Simulation summary

- La8RuAu2C [P-1]: r²SCAN absolute value of the nuclear quadrupole coupling constant of gold 145 MHz, highest pure quadrupole resonance frequency of gold 72.4 MHz
- Ta9VO25 [I-4], Cl_O center, site 8g at 0.06 0.43 0.49, in the growth that favours it most: r2SCAN with HSE06 band edges E_form (E_F at midgap) 0.29 eV
- Ca2PtAl [R3m]: r2SCAN+rVV10 principal component of the electric field gradient at the platinum site 16.2 ×10²¹ V/m², (V_xx − V_yy)/V_zz at the Pt site 0.00
- Ca2FeIr2 [Immm]: r2SCAN + spin-orbit coupling orbital moment μ_L of Fe for spins parallel to [−0.27 1 0] 0.064 Bohr magnetons
- Zr3Fe2Co [Cmmm]: r2SCAN + spin-orbit coupling magnetocrystalline anisotropy coefficient 0.22 MJ/m³, E_MCA 0.046 meV per magnetic atom, anisotropy field 2.6 T, dimensionless magnetic hardness (κ) 2.45, theoretical (BH)_max 9 kJ/m³
- ordered HgTe0.25Se0.25S0.5 [I-42m], Se 3d5/2 XPS peak: HSE06 binding energy E_B (E_F = 0) 52.57 eV
- Rb2MgCrF6 [I4/mmm]: r2SCAN+U number of electrons in occupied 4p states per Rb atom 6.0, rubidium 4p band centre (filled states only, valence band top at zero) -10.72 eV, number of electrons in occupied 3d states per Cr atom 4.3, chromium 3d band centre (filled states only, valence band top at zero) -1.61 eV, number of electrons in occupied 2p states per F atom 5.8, fluorine 2p band centre (filled states only, valence band top at zero) -5.40 eV
- rock-salt magnesium oxide, Cu_i center, in the growth that favours it most: r2SCAN with HSE06 band edges (remark: further charges may be stable) E_form (E_F at midgap) 6.91 eV
- Mg13Ir [C2/m]: r²SCAN principal component of the electric field gradient at the iridium site 3.32 ×10²¹ V/m², (V_xx − V_yy)/V_zz at the Ir site 0.68, absolute value of the nuclear quadrupole coupling constant of iridium 65.5 MHz, highest pure quadrupole resonance frequency of iridium 35.1 MHz
- WCrCoIr [Pmmm]: r²SCAN principal component of the electric field gradient at the cobalt site 0.91 ×10²¹ V/m², (V_xx − V_yy)/V_zz at the Co site 0.65, absolute value of the nuclear quadrupole coupling constant of cobalt 9.29 MHz, principal component of the electric field gradient at the iridium site -5.52 ×10²¹ V/m², (V_xx − V_yy)/V_zz at the Ir site 0.77
- Ag2CdGeTeSe3 [Cm]: GW (G0W0 from HSE06) calculated minimum direct band gap 1.05 eV, calculated band gap with SOC 1.01 eV, calculated E_g^dir (with SOC) 1.01 eV
- SrIr2Zn9 [I41/amd], 193Ir Mössbauer spectroscopy: r²SCAN Ir quadrupole splitting 2.46 mm/s, principal component of the electric field gradient at the iridium site 15.0 ×10²¹ V/m², (V_xx − V_yy)/V_zz at the Ir site 0.65
- LaFe2Ga9 [P6/mmm]: r2SCAN + spin-orbit coupling orbital moment of La for c-axis magnetisation -0.016 Bohr magnetons, orbital moment of Fe for c-axis magnetisation 0.026 Bohr magnetons, orbital magnetic moment of lanthanum with spins along the a axis -0.013 Bohr magnetons
- AuIrTe4 [P2/m], 193Ir Mössbauer spectrum: r2SCAN+rVV10 Ir quadrupole splitting 1.22 mm/s, principal component of the electric field gradient at the iridium site 7.77 ×10²¹ V/m², (V_xx − V_yy)/V_zz at the Ir site 0.30
- Y2Au4Ga5 [Fmmm], 197Au Mössbauer spectrum: r²SCAN Au quadrupole splitting -0.91 mm/s, principal component of the electric field gradient at the gold site -8.23 ×10²¹ V/m², (V_xx − V_yy)/V_zz at the Au site 0.54
- LaIr3P [I4mm]: r²SCAN principal component of the electric field gradient at the lanthanum site 2.06 ×10²¹ V/m², absolute value of the nuclear quadrupole coupling constant of lanthanum 10.3 MHz, highest pure quadrupole resonance frequency of lanthanum 2.20 MHz